DFT results

* Ga8As5N3 in I4/mmm, no. 139: GGA-PBEsol computed VBM–CBM gap 0.00 eV
* Cu3NiV4O14 in P1: PBEsol+DMFT computed VBM–CBM gap 2.26 eV